compound	system	theory	remark	result
reaction 5 MoCl4(g) + 29/3 SiH3N(CH3)2(g) → Mo5Si3(s) + 20/3 SiHCl3(g) + 29/3 CH3NCH2(g) + 16 H2(g)	-	RPBE//rev-vdW-DF2	this method missed its lab check, putting depositions too far uphill	electronic energy of reaction -2.41 eV; ΔG_rxn (200 °C, each gas at 1 bar) -14.03 eV; ΔG_rxn (300 °C, each gas at 1 bar) -16.02 eV; ΔG_rxn (400 °C, each gas at 1 bar) -18.04 eV
selenium at the Σ9 (114)[1-10] symmetric tilt grain boundary in bcc molybdenum	solute swapped for a Mo atom 2.1 Å from the plane of the boundary, one per 0.84 nm² of boundary area	DFT (r2SCAN)	this method missed its lab check	ΔE_seg (bulk Mo substitutional reference, negative = exothermic segregation) -1.15 eV
gaseous MnCp(C2H4)(CO)2	name: dicarbonyl(cyclopentadienyl)(ethylene)manganese	binary-encounter-Bethe (BEB) theory on Hartree-Fock orbitals with an ωB97M-V threshold	not checked against measurements	electron-impact total ionization cross section (TICS) at 50 eV 21.6 Å²; electron-impact total ionization cross section (TICS) at 70 eV 23.6 Å²; electron-impact total ionization cross section (TICS) at 100 eV 23.8 Å²; electron-impact total ionization cross section (TICS) at 200 eV 19.8 Å²; electron-impact total ionization cross section (TICS) at 500 eV 12.2 Å²; electron-impact total ionization cross section (TICS) at 1000 eV 7.53 Å²
AlMeCl2 adsorbed on bare monoclinic HfO2(-111)	coverage 0.76 per nm², intact	ωB97M-V//r²SCAN+rVV10	not checked against measurements; counts from the monomer, though the vapour can be largely dimers	E_slab+ads − E_slab − E_ads,free -3.53 eV